GaFeMo [I4mm, no. 107] was studied in DFT (PBEsol) (remark: doubtful), where its E_f equals -0.12 eV per atom.
Cd2Ni2Pr3Nd5 [F-43m, no. 216] was studied in DFT (PBE), where its E_f equals -0.25 eV per atom.
Within DFT (r2SCAN), PbPd2Sc2 [P4/mbm, no. 127] (remark: doubtful: it includes the strain energy of another functional's geometry) is found to have an E_f of -0.81 eV per atom.
Within DFT (PBEsol), YLa3C [Pm-3m, no. 221] is found to have an E_f of 0.09 eV per atom.
Within MS2, SnZn2Li6Pt6Ge [Fmm2, no. 42] (remark: doubtful: it includes the strain energy of another functional's geometry) is found to have an E_f of -0.44 eV per atom.
PbAl2ZrO6 [P4/mmm] was studied in DFT-LDA (remark: doubtful: it includes the strain energy of another functional's geometry), where its E_f equals -2.90 eV per atom.
InAuI4 [R-3m, no. 166] was studied in DFT (r2SCAN) (remark: doubtful: it includes the strain energy of another functional's geometry), where its E_f equals -0.36 eV per atom.
ordered Hf0.25Zr0.75O2 [C222, no. 21] was studied in DFT (PBEsol) (remark: doubtful: it includes the strain energy of another functional's geometry), where its E_f equals -3.51 eV per atom.
Al3LuO6 [R3, no. 146] was studied in PBEsol+D3(BJ), where its E_f equals -3.36 eV per atom.
Within DFT-LDA, ordered Mo0.75W0.25Te2 [Imm2, no. 44] (remark: doubtful: it includes the strain energy of another functional's geometry) is found to have an E_f of -0.16 eV per atom.
Within PET-OMat-S (machine-learned potential), FeCl2 [Fm-3m, no. 225] (remark: not the ground state; doubtful: it includes the strain energy of another functional's geometry) is found to have an E_f of -0.52 eV per atom. When FeCl2 (trigonal, R-3m) is measured, the formation enthalpy is -342 kJ/mol.
VNbCd2O7 [Ima2, no. 46] was studied in PBE+U, where its E_f equals -2.24 eV per atom.